Calculations on a lone Cu atom adsorbed on Al(111) with both in-plane lattice constants expanded by 1.5% with r²SCAN+rVV10 yield a d(ad–Al), shortest, most stable site of 2.37 Å, a height above the topmost atom of the clean surface at the most stable adsorption site of 1.60 Å, a Bader charge in the most favourable adsorption site of -1.23 e, an absolute Hirshfeld spin moment of the adatom at its most stable site of 0.00 μB and an energy of the hcp hollow relative to the fcc hollow of -0.003 eV.